Calculated properties

Q: What does DFT-r2SCAN give for CaFeO4 [I41/amd]?
A: The modulus of elasticity in shear is 28 GPa and the modulus of elasticity is 75 GPa.

Q: What does DFT-PBEsol give for Ho2Pt [Pnma]?
A: The modulus of elasticity in shear is 26 GPa and the modulus of elasticity is 70 GPa.

Q: What does DFT-r2SCAN give for Sr3BiCuTi3O12 [R3c]?
A: The modulus of elasticity in shear is 81 GPa and the modulus of elasticity is 204 GPa.

Q: What does DFT-r2SCAN give for YCu4P2 [P42/mnm]?
A: The modulus of elasticity in shear is 59 GPa and the modulus of elasticity is 155 GPa.

Task: estimate the r2SCAN+U result for ZnNiSi2O6 [C2/c].
Answer: modulus of elasticity in shear 63 GPa and modulus of elasticity 158 GPa

Q: What does DFT-r2SCAN give for Ga33O47 [Pm]?
A: The modulus of elasticity in shear is 71 GPa and the modulus of elasticity is 185 GPa.

Q: What does r2SCAN+rVV10 give for K3BaSrBi3S8 [R-3m]?
A: The modulus of elasticity in shear is 27 GPa and the modulus of elasticity is 69 GPa.

Q: What does r2SCAN+rVV10 give for InSbO2F4 [P2/c]?
A: The modulus of elasticity in shear is 41 GPa and the modulus of elasticity is 100 GPa.